AlH(hfac) adsorbed on Ru(0001), hfac: hexafluoroacetylacetonate by optB88-vdW//rev-vdW-DF2 (remark: the same calculation in rev-vdW-DF2 missed its lab check) => formation energy relative to Al(s), H2O(g), CH4(g), HF(g) and H2(g) 5.02 eV
N occupying the oxygen site in amorphous 4:1:1 In-Ga-Zn oxide, at an O site originally bonded to In at 2.12 Å, In at 2.15 Å, In at 2.17 Å, In at 2.20 Å by hybrid DFT (HSE06) (remark: a learned potential made the glass; not checked against measurements, and a related check on crystals missed; a single hole may be bound too weakly; one site in one model) => effective electron correlation energy (U) -0.65 eV
splitting of Co(CH2CCH2)(CO)3* into co-products Co(CH2CCH2)(CO)2* and CO* on the (0001) face of cobalt by harmonic transition-state theory on r2SCAN+rVV10//rev-vdW-DF2 (remark: the same calculation in rev-vdW-DF2 missed its lab check on barriers; its magnetic state may differ from rev-vdW-DF2's) => lg(k_fwd/s⁻¹) at 200 °C 10.5, lg(k_fwd/s⁻¹) at 300 °C 11.0, lg(k_fwd/s⁻¹) at 400 °C 11.3, base-10 logarithm of the per-site reverse rate constant in s⁻¹ at 300 °C and unit coverages 9.7
pristine RuAl (110) facet, surface Ru atom (bonded to H, 6 Al and 4 Ru; level with the adsorbate-free surface's top heavy atom; one of 2 alike) beside reacted H2S (split into S (on Al and Ru) and 2 × H (on Ru)), coverage 1.00 per nm² by RPBE ΔSCF on r2SCAN+rVV10 geometries (remark: its lab check passed, but had no case like this; other products may be lower) => XPS chemical shift of Ru 3d5/2 from the substrate component -0.03 eV
gaseous W(CO)5(NH3)⁻, doublet, anion of: amminepentacarbonyltungsten by ωB97X-D3(BJ) => maximum C–W–N valence angle 180 degrees
Y3Al5O12 garnet, Cl_i by DFT (r2SCAN) (remark: the guest may have taken a host atom's site; this charge state isn't settled) => Bader charge of the Cl atom in charge state -1 -0.85 e
rutile GeO2 [P42/mnm], N on O's site, in its lowest form at each charge by hybrid DFT (HSE06) (remark: not checked against measurements) => algebraically smallest eigenvalue of Pij, the elastic dipole tensor, in the -1 charge state with EF at the valence-band edge (positive if the crystal expands) 2.4 eV, middle of the three eigenvalues of the elastic dipole P, charge state q = -1, Fermi level pinned at the VBM, P > 0 for expansion 5.0 eV, P_max(q = -1, EF = E_VBM), largest eigenvalue of the elastic dipole tensor (positive = expansion) 6.4 eV
N_O in amorphous Ga-Zn oxide (Ga:Zn = 5:1), charge 0, with N bonded to Ga at 1.87 Å, Ga at 1.89 Å, Ga at 1.97 Å by DFT (r2SCAN) (remark: a learned potential made the glass) => AIM charge q(N) of that atom -1.17 e
Hhfac adsorbed on Cu(111), Hhfac: hexafluoroacetylacetone (enol) by r2SCAN+rVV10//rev-vdW-DF2 (remark: the same calculation in rev-vdW-DF2 missed its lab check on binding energies) => harmonic free energy of adsorption at 10 Pa and 200 °C 0.66 eV, harmonic free energy of adsorption at 10 Pa and 300 °C 0.92 eV, harmonic free energy of adsorption at 10 Pa and 400 °C 1.18 eV
amorphous Si3N4 with 4.3 NH2 and 4.3 NH per nm², tetrakis(ethylmethylamido)hafnium adsorbed on a full inhibitor layer of acetylacetone (enol) (bound by Hacac + NH2* → C5H7O2* + NH3; 3.4 per nm²), 1.16 nm² cell by transition-state theory on optB88-vdW//r2SCAN+rVV10 (remark: not checked against measurements; one patch of a glass that a learned potential made; the slab has a lower form; with estimated vibrations) => log10(k_des/s⁻¹) for molecular desorption at 150 °C 9.1, log10(k_des/s⁻¹) for molecular desorption at 250 °C 11.6
amorphous As2Se3, reaction As-As + H2O → As-OH + H-As of one molecule with one As-As bond, at one 2.52 Å bond picked for a low transition state, with the attacked As bonded to 2 Se and 1 As, and the leaving As to 2 Se and 1 As at angles of 86° and 96° to the bond, with the molecule beside it, before it reacts by r2SCAN+rVV10 (remark: a learned potential made the glass) => net charge on the attacked As by Bader partitioning 0.61 e, Bader charge q(As) of the leaving atom 0.34 e, atoms-in-molecules (AIM) net charge of the molecule's oxygen -1.21 e, QTAIM charge of the transferred H atom 0.62 e
TiN(100) (clean surface), reaction Mo(MeCp)(CO)2(NO) → O* + C8H7MoNO2* (Mo(MeCp)(CO)2(NO) = dicarbonyl(methylcyclopentadienyl)(nitrosyl)molybdenum) at a full inhibitor layer of acetic acid (bound by AcOH → C2H3O2* + ½ H2; 5.6 per nm²), 1.78 nm² cell by optB88-vdW//r2SCAN+rVV10 (remark: not checked against measurements; the top may be a constrained point on the way into the layer) => TS energy relative to separated reactants 3.14 eV, shift of the transition-state energy by the inhibitor, inhibited less uninhibited surface, each at its best site 5.26 eV
electron-impact fragmentation of C2F3Cl gas into the positive ion CFCl⁺ and the negative ion CF2⁻, parent molecule: chlorotrifluoroethylene by PBE0-D3(BJ)//ωB97X-D3(BJ) (remark: not checked against measurements) => thermodynamic threshold (T = 0 K) 13.43 eV
monoclinic Al7InN8 [#8], P_N, an ordered alloy, on the 2a site with 4 Al neighbours at a mean 1.94 Å, with the pure elements as reservoirs by r2SCAN with HSE06 band edges (remark: not checked against measurements) => midgap formation energy 3.12 eV, lowest-formation-energy charge state at midgap 0.00 e
an isolated pair of neutral F and Te atoms, lowest electronic state found, the interaction energy over the bare nuclei's repulsion by scalar-relativistic r2SCAN (remark: not checked against measurements) => screening function φ(0.2 Å) 0.254, screening function φ(0.25 Å) 0.195, screening function φ(0.3 Å) 0.154, screening function φ(0.35 Å) 0.126, screening function φ(0.4 Å) 0.103, screening function φ(0.45 Å) 0.0841
wurtzite AlN [P63mc], interstitial Ti by DFT (r2SCAN) (remark: the spin is unsure; a lower state may be missing) => unpaired-electron count n_unp at a net charge of +4 0.0, unpaired-electron count n_unp at a net charge of +3 1, unpaired-electron count n_unp at a net charge of +2 2, unpaired-electron count n_unp at a net charge of +1 3, unpaired-electron count n_unp at a net charge of 0 2, Ti local moment for q = +3 (PAW sphere) 0.80 Bohr magnetons